Calculated properties

With r2SCAN, we obtain for the oxygen interstitial in hexagonal Ti5Si3 (pentatitanium trisilicide) (P6_3/mcm) (remark: not checked against measurements) a formation energy relative to that of O's most stable site (extreme Ti-rich limit, where a native defect costs no energy) of 0.00 eV, a formation energy relative to that of O's most stable site (extreme Si-rich limit, where a native defect costs no energy) of 0.00 eV and a formation energy relative to that of O's most stable site (chemical potentials midway between their two extremes) of 0.00 eV.